Calculations on In4Te2SeS (P3m1) with HSE06@PBE yield a calculated Eg of 0.22 eV. With PBE, we obtain for CaMnO2 (I41/amd) (remark: without LO-TO splitting) a top zone-centre optical mode of 463 cm⁻¹. With PBEsol, we obtain for CoTe (P63/mmc) a volume per atom of 16.7 Å³ per atom. Calculations on TaWMo2N4 (P3m1) (+1% uniaxial strain along [0001]) with PBE yield a D(E) averaged from about 0.4 eV below to about 0.4 eV above EF of 0.419 states/eV per atom. Calculations on SbB4As5 (R3m) with SevenNet-l3i5 (machine-learned potential) yield a volume per atom of 16.1 Å³ per atom. With LDA, we obtain for δ-TiH2 (under an applied pressure of 6 GPa) a D(E) averaged from about 0.2 eV below to about 0.2 eV above EF of 0.536 states/eV per atom and a mean magnitude of the group velocity on the Fermi surface of 2.021 10⁵ m/s. With PBE, we obtain for Y3Ni4In4 (Immm) a volume per atom of 20.1 Å³ per atom. With GLLB-SC, we obtain for CdZnIn4O8 (F-43m) (under an applied pressure of 20 GPa) a calculated Eg of 3.37 eV.